formula & space group & system & method & remark & result \\
\hline
Sc$_2$Bi$_2$TeSe & P4mm, tetragonal & +2% (100) biaxial strain, out-of-plane dimension fixed & HSE06 hybrid DFT & - & energy relative to the unstrained cell 8.718 meV/atom; mean in-plane stress, positive in tension 2.526 GPa \\
PtI2Br & C2/c & +2% biaxial strain in the (001) plane, other dimensions held & GGA-PBEsol & - & energy relative to the unstrained cell 2.426 meV/atom; mean in-plane stress, positive in tension 0.651 GPa \\
BaSrZrTiO$_6$ & F-43m, cubic & +3% strain applied along the [001] axis & GGA-PBEsol & - & energy relative to the unstrained cell 9.450 meV/atom; uniaxial stress, positive in tension 7.374 GPa \\
NbMoCr$_3$C$_2$ & Cm, monoclinic & +2% strain applied along the [001] axis & r2SCAN meta-GGA & - & energy relative to the unstrained cell 2.502 meV/atom; uniaxial stress, positive in tension 3.932 GPa \\
Ti$_4$AlN$_3$ & P6$_3$/mmc, hexagonal & (10-10) plane strained biaxially by +3% & LDA+U & - & energy relative to the unstrained cell 25.59 meV/atom; mean in-plane stress, positive in tension 11.97 GPa \\
SnPbSeTe & P4/nmm, tetragonal & +1.5% (001) biaxial strain, out-of-plane dimension fixed & rev-vdW-DF2 & doubtful & energy relative to the unstrained cell 5.191 meV/atom \\
IrRhSi2 & P21/m & +0.5% biaxial strain in the (010) plane & r2SCAN meta-GGA & - & energy relative to the unstrained cell 0.712 meV/atom; mean in-plane stress, positive in tension 1.626 GPa \\
Y$_4$Zn$_4$AlPb & P4/m, tetragonal & -2.4% (100) biaxial strain, out-of-plane dimension fixed & PET-MAD-S 1.6 (machine-learned potential) & - & energy relative to the unstrained cell 12.96 meV/atom; mean in-plane stress, positive in tension -4.134 GPa \\
β-HgS & F-43m, cubic & (001) plane strained biaxially by +1.5% & r2SCAN meta-GGA & - & energy relative to the unstrained cell 1.269 meV/atom; mean in-plane stress, positive in tension 0.546 GPa \\
Ga$_2$Al$_4$N$_3$P$_3$ & Cm, monoclinic & (100) plane strained biaxially by +1% & PET-OMAD-S (machine-learned potential) & - & energy relative to the unstrained cell 1.989 meV/atom; mean in-plane stress, positive in tension 2.131 GPa \\
PbNiBiF & P4/nmm, tetragonal & -0.75% strain applied along the [001] axis & GGA-PBEsol & - & energy relative to the unstrained cell 0.039 meV/atom; uniaxial stress, positive in tension -0.133 GPa \\
beta-Y$_2$NCl$_3$ & - & +2.4% strain applied along the [010] axis & PET-OMAD-S (machine-learned potential) & - & energy relative to the unstrained cell 3.296 meV/atom; uniaxial stress, positive in tension 1.961 GPa \\
TeO$_2$ & Ima2, orthorhombic & +4.5% [001]/[100] shear strain & CHGNet 0.3.0 (machine-learned potential) & - & energy relative to the unstrained cell -0.401 meV/atom; shear stress -0.082 GPa \\
orthorhombic FeSi$_2$ & - & +3% (100) biaxial strain, out-of-plane dimension fixed & PET-MAD-S 1.6 (machine-learned potential) & - & energy relative to the unstrained cell 27.28 meV/atom; mean in-plane stress, positive in tension 11.45 GPa \\
NbMo$_3$CN$_3$ & P3m1, trigonal & (0001) plane strained biaxially by +0.8% & SevenNet-0 (machine-learned potential) & - & energy relative to the unstrained cell 2.213 meV/atom; mean in-plane stress, positive in tension 4.064 GPa \\
AuAgPd$_2$In$_2$ & P3m1, trigonal & (0001) plane strained biaxially by +2% & GGA-PBEsol & doubtful & energy relative to the unstrained cell 11.03 meV/atom \\
Ti2P2O9 & P21/c & +1.6% uniaxial strain along [010] & r2SCAN meta-GGA & - & energy relative to the unstrained cell 0.861 meV/atom; uniaxial stress, positive in tension 1.018 GPa \\
NpH$_3$ & P-3m1, trigonal & (0001) plane strained biaxially by +3.6% & MACE-MPA-0 (machine-learned potential) & doubtful & energy relative to the unstrained cell 17.41 meV/atom; mean in-plane stress, positive in tension 7.339 GPa \\
ZnSnCl$_6$ & R-3, rhombohedral & (0001) plane strained biaxially by -1.5% & PET-OMat-S (machine-learned potential) & - & energy relative to the unstrained cell 1.272 meV/atom; mean in-plane stress, positive in tension -0.568 GPa \\
YScInN$_3$ & Imm2, orthorhombic & +0.75% strain applied along the [001] axis & PET-OMat-S (machine-learned potential) & - & energy relative to the unstrained cell 0.565 meV/atom; uniaxial stress, positive in tension 1.861 GPa \\
Ni2In3 & P-3m1 & +1.2% uniaxial strain along [0001] & SG4 & doubtful & energy relative to the unstrained cell 1.299 meV/atom \\
TaZn7 & Fm-3m & -1.5% uniaxial strain along [111] & GGA-PBEsol & doubtful & energy relative to the unstrained cell 2.089 meV/atom \\
DyCuNiGe$_2$ & I-4m2, tetragonal & -1.5% strain applied along the [100] axis & MACE-MPA-0 (machine-learned potential) & - & energy relative to the unstrained cell 1.462 meV/atom; uniaxial stress, positive in tension -1.869 GPa \\
Pt$_3$S$_2$Se$_2$Te$_2$ & P3m1, trigonal & ε = +3% along [11-20], all other strain components zero & r2SCAN+rVV10 & - & energy relative to the unstrained cell 9.712 meV/atom; uniaxial stress, positive in tension 4.776 GPa \\